First-principles data

Within RPBE, a (111)-oriented surface of Zr4Rh7Ge6 (Im-3m) (remark: on (111), next to Rh and Zr) is found to have a barrier to splitting adsorbed N2 in RPBE of 2.04 eV, a barrier to splitting gaseous N2 in RPBE of 1.71 eV, an energy of N2's fragments side by side in RPBE of -0.27 eV and a transition-state energy for splitting N2 in RPBE of 1.706 eV. Within RPBE, a (101)-oriented surface of Hf3TiN2 (Pm) (remark: on the Ti side of (101), next to Hf and Ti) is found to have a barrier to splitting adsorbed N2 in RPBE of 0.82 eV, a transition-state energy for splitting N2 in RPBE of -1.068 eV and an energy of N2's fragments side by side in RPBE of -3.80 eV.